compound & symmetry & system & functional & remark & result \\
\hline
rhombohedral ZrTaC2 & R-3m & - & r²SCAN & - & density of states within about 0.4 eV of the Fermi energy 0.268 states/eV per atom \\
cubic W3Sb7 & Im-3m & - & DFT-LDA & - & density of states within about 0.4 eV of the Fermi energy 0.798 states/eV per atom \\
PdSe2 & Pa-3 & -0.8% uniaxial strain along [110] & GGA-PBE & - & density of states within about 0.4 eV of the Fermi energy 0.581 states/eV per atom \\
hexagonal Ba5Bi3 & P6_3/mcm & +2% axial strain along [1-100] at fixed cross-section & WC & doubtful & density of states within about 0.4 eV of the Fermi energy 0.382 states/eV per atom \\
tetragonal W2SO9 & P4/mmm & - & DFT-LDA & doubtful: the average over energy may be far from the value at the Fermi level itself, and can even change the other way & density of states within about 0.4 eV of the Fermi energy 0.317 states/eV per atom \\
cubic AgO2 & Fd-3m & - & GGA-PBE & doubtful & density of states within about 0.4 eV of the Fermi energy 1.061 states/eV per atom \\
cubic ZnFe2Se4 & Fd-3m & - & DFT-LDA & - & density of states within about 0.4 eV of the Fermi energy 0.986 states/eV per atom; spin polarization near the Fermi level -67.28 %; maximum local spin moment 1.072 μB \\
orthorhombic Ni3GeSi2 & Pmm2 & - & GGA-PBE & - & density of states within about 0.4 eV of the Fermi energy 0.306 states/eV per atom \\
orthorhombic Fe2PtPd & Pmm2 & at the lattice parameters of Fe2PtNi & GGA-PBEsol & - & density of states within about 0.4 eV of the Fermi energy 0.846 states/eV per atom; spin polarization near the Fermi level -24.51 %; maximum local spin moment 2.883 μB \\
rhombohedral Ti3Mo3Co7 & R3m & biaxially strained by -0.75% in the (11-20) plane & r²SCAN+rVV10 & - & density of states within about 0.4 eV of the Fermi energy 1.250 states/eV per atom; total energy per atom referenced to zero strain 2.001 meV atom⁻¹; avg. in-plane stress (+ = tension) -3.557 GPa \\
trigonal ordered GeS1.25Se0.75 & P3m1 & shear strain of +1.2% between the [1-100] and [0001] directions & DFT-LDA & - & density of states within about 0.4 eV of the Fermi energy 0.204 states/eV per atom \\
hexagonal CdS & P-6m2 & - & GGA-PBEsol & - & density of states within about 0.4 eV of the Fermi energy 0.204 states/eV per atom \\
Hf3NbO8 & I-42m & - & WC & doubtful & density of states within about 0.4 eV of the Fermi energy 0.339 states/eV per atom \\
monoclinic Nb3WNi4Si4 & Pm & at the lattice parameters of Nb3WPd4Si4 & vdW-DF & - & density of states within about 0.4 eV of the Fermi energy 0.631 states/eV per atom \\
hexagonal Mg2Ni & - & biaxially strained by -1.2% in the (10-10) plane & DFT-LDA & - & density of states within about 0.4 eV of the Fermi energy 0.474 states/eV per atom \\
trigonal TiTa2V5C4 & P3m1 & biaxially strained by -4.5% in the (0001) plane & PBE+SOC & - & density of states within about 0.4 eV of the Fermi energy 0.559 states/eV per atom \\
tetragonal IrMn & P4/mmm & under biaxial strain of +2.4% in the (001) plane, other dimensions fixed & SCAN & - & density of states within about 0.4 eV of the Fermi energy 1.067 states/eV per atom; maximum local spin moment 3.225 μB; total energy per atom referenced to zero strain 21.04 meV atom⁻¹; avg. in-plane stress (+ = tension) 10.53 GPa \\
trigonal Pd5NiTe6 & P-3m1 & under uniaxial strain of -1.5% in the [0001] direction & GGA-PBE & - & density of states within about 0.4 eV of the Fermi energy 0.583 states/eV per atom; total energy per atom referenced to zero strain 1.528 meV atom⁻¹; stress along the uniaxial loading direction (positive for tension) -1.544 GPa \\
trigonal Ti3Mo3C4Si2 & P3m1 & - & GGA-PBE & - & density of states within about 0.4 eV of the Fermi energy 0.494 states/eV per atom \\
monoclinic MnFe3 & C2/m & +4.5% axial strain along [001] at fixed cross-section & GGA-PBE & - & density of states within about 0.4 eV of the Fermi energy 1.220 states/eV per atom; maximum local spin moment 2.073 μB; stress along the uniaxial loading direction (positive for tension) 17.71 GPa \\
L12 Fe3Ga & Pm-3m & no spin & DFT-LDA & - & density of states within about 0.4 eV of the Fermi energy 2.154 states/eV per atom; relative energy vs. the run started from ferromagnetic order 271.9 meV per Fe atom \\
Fe3C & Pnma & +0.75% biaxial strain in the (100) plane & GGA-PBEsol & doubtful & density of states within about 0.4 eV of the Fermi energy 0.879 states/eV per atom; avg. in-plane stress (+ = tension) 3.120 GPa \\
rhombohedral Hf2Zr5N7 & R-3m & biaxially strained by -0.75% in the (0001) plane & DFT-LDA & - & density of states within about 0.4 eV of the Fermi energy 0.319 states/eV per atom \\
monoclinic TiHfCN & Cm & +1.5% axial strain along [010] at fixed cross-section & r²SCAN & - & density of states within about 0.4 eV of the Fermi energy 0.276 states/eV per atom \\